Calculated properties

Formula; Symmetry; System; Method; Remark; Electron affinity [eV]; experiment
α-mercury(II) sulfide(101̄0) slab; -; 11.9-Å-thick slab; HSE; -; 4.02; -
CrPS₄ (chromium phosphorus tetrasulfide); C2/m; 2D form, 1L; r²SCAN; -; 4.82; -
LiSbO₂; P4mm; 2D form, 2 layers thick; rev-vdW-DF2; -; 3.57; -
B1 rubidium fluoride(001) slab; -; 5.7-Å-thick slab; GGA-PBE; -; 0.89; -
PtTiSe₂Te₂; -; 2D form; DFT-LDA; doubtful; 4.79; -
β-gallium monosulfide; P6₃/mmc; 2D form, 2 layers thick; optB86b-vdW; -; 4.04; -
AlSb; -; (110) film, about 13 Å thick; HSE; -; 4.02; -
Te8S; C2; (100) surface, 14.7 Å film; GGA-PBE; -; 4.01; -
1T-platinum(IV) selenide; -; 2D form, 1L; MS2; -; 4.32; -
NaSbSeTe(112̄0) slab; R3m; 6.3-Å-thick slab; SCAN; -; 4.00; -
Sb₂SeTe₂; R3m; 2D form, 1L; vdW-DF-cx; doubtful; 4.68; -
ordered Sn₀.₅Ge₀.₅(110) slab; F4̄3m; H-capped slab of thickness 11.0 Å; GGA-PBE; -; 4.16; -
Cd₂MgPAs(112̄0) slab; P3m1; 6.3-Å-thick slab; HSE06@PBE; -; 4.75; -
ordered Na₀.₅Li₀.₅AlS₂(112̄0) slab; P3m1; 7.7-Å-thick slab; GGA-PBE; -; 3.41; -
SnCdS₂; R3m; 2D form, 3 layers thick; r²SCAN+D3(BJ); doubtful; 6.09; -
ordered In₀.₅Ga₀.₅O; R3m; 2D form, 1L; PBE+D3(BJ); doubtful; 5.51; -
SnO (tin(II) oxide); Pmn2₁; 2D form, 2 layers thick; HSE; -; 2.85; SnO (P4/nmm): electron affinity = 3.8 eV (printed film about 4 nm thick, UPS)
monoclinic AlGaO₃(100) slab; -; 5.9-Å-thick slab; vdW-DF; -; 3.99; -
MgZnO2; Cm; (010) surface, 8.2 Å film; DFT-LDA; -; 3.97; -
ordered Sc₀.₅In₀.₅N(110) slab; P4/mmm; 4.5-Å-thick slab; GGA-PBEsol; -; 3.80; -
Mg2Zn2S3Se; P3m1; (11-20) surface, 5.9 Å film; r²SCANh; -; 2.75; -
Bi4SeS5; Pm; sheet, 3 layers; revPBE+D3(BJ); doubtful; 4.95; -
PbBrI; R3m; 2D form, 2 layers thick; r²SCAN+rVV10; doubtful; 3.73; -
β-NaFeO2-type lithium selenoindate(010) slab; -; 12.6-Å-thick slab; PBEsol+D3(BJ); -; 4.21; -